Calculated properties

Al–O bond cleavage by H3PO4 in the aluminum silicate cluster model Al(OH)2(H2O)-OSi(OH)3 in aqueous solution, extra explicit waters: 3, etchant: 1 M, path: new group binds to the metal first by ωB97M-V/SMD//B3LYP-D4 (remark: this method missed its lab check; the metal has fewer neighbors than in many solids, so may react far more easily than its film; the metal may hold too few waters; ωB97M-V's barriers on metals are below measured ones; forms with a further bridge, which can be much lower, were left out) => contribution of the gas-phase electronic energy to Δ‡G at T = 25 °C 11.4 kJ/mol, continuum solvation term of the activation Gibbs energy ΔG‡ at 25 °C 46.9 kJ/mol, thermal enthalpy contribution to the Gibbs free energy of activation at 25 °C -0.2 kJ/mol, contribution of the entropy of activation to ΔG‡ at 25 °C (−TΔS‡) -1.3 kJ/mol
amorphous In2O3, O atom (bonded to 3 In; to 4 In without the defect; 3.10 Å from the defect) at interstitial H (charge -1; as H on metal; nearest metals In at 2.0 Å, In at 2.1 Å, In at 2.4 Å, In at 2.8 Å and In at 3.3 Å) by LAK on r²SCAN geometries (remark: such values missed their lab check; a learned potential made the glass; usually not the lowest form at this charge) => ¹⁷O quadrupole coupling constant (C_Q) 4.61 MHz
Ir(hfac)(CO)2* → Ir(hfac)(CO)* + CO* on Ir(111) at 11.2 Al per nm² precoverage, 1.61 nm² cell, hfac: hexafluoroacetylacetonate by RPBE//rev-vdW-DF2 (remark: the surface itself rearranges; it may split as it lands; the search may have missed a lower arrangement of the layer) => forward activation barrier from the adsorbed reactant 1.09 eV
amorphous In-Ga-Zn oxide (In:Ga:Zn = 10:1:1), Zn atom (bonded to 4 O; 3.68 Å from the defect) at an O vacancy holding two H (charge 0; as two H on metals; the missing O was bonded to 2 Ga and 1 Zn; nearest metals Ga at 1.6 Å, Ga at 2.1 Å, Zn at 2.1 Å, Ga at 3.2 Å and In at 3.5 Å) by r2SCAN (remark: not checked against measurements; a learned potential made the glass; includes a lasting rearrangement of the glass; with the core hole its sign may differ) => Zn 1s binding energy shift in the initial-state approximation, relative to the Zn mean in the pristine film -0.21 eV, initial-state contribution to the Zn 1s binding energy shift, referenced to the same atom with no defect present -0.61 eV